DFT results

- parallel bilayer of WS2 with its upper layer shifted 1/6 of the cell's long diagonal from AbA AbA stacking, under a vertical pressure of 4 GPa, sites lettered from the bottom, anions in capitals, AbA BcB is at 1/3: r2SCAN+rVV10 (remark: not checked against measurements) generalised stacking-fault enthalpy measured from the AbA BcB registry 110.50 meV per unit cell, van der Waals gap (distance between facing atomic planes) 3.108 Å, out-of-plane potential difference (top minus bottom, in vacuum) -20.4 mV
- parallel bilayer of MoS2 with its upper layer shifted 5/12 of the cell's long diagonal from AbA AbA stacking, under a vertical pressure of 2 GPa, sites lettered from the bottom, anions in capitals, AbA BcB is at 1/3: r2SCAN+rVV10 (remark: not checked against measurements) generalised stacking-fault enthalpy measured from the AbA BcB registry 14.34 meV per unit cell, van der Waals gap (distance between facing atomic planes) 2.958 Å, out-of-plane potential difference (top minus bottom, in vacuum) -54.1 mV
- R-type MoSe$_{2}$ homobilayer with AbA AbA stacking, under a vertical pressure of 4 GPa, sites lettered from the bottom, anions in capitals: DFT (LDA) (remark: not checked against measurements) generalised stacking-fault enthalpy measured from the AbA BcB registry 229.14 meV per unit cell, van der Waals gap (distance between facing atomic planes) 3.381 Å
- parallel bilayer of H-MoTe2 midway between AbA BcB and AbA CaC stacking, under a vertical pressure of 4 GPa, sites lettered from the bottom, anions in capitals: optB86b-vdW (remark: not checked against measurements; sensitive to the choice of valence shells) generalised stacking-fault enthalpy measured from the AbA BcB registry 59.71 meV per unit cell, van der Waals gap (distance between facing atomic planes) 3.183 Å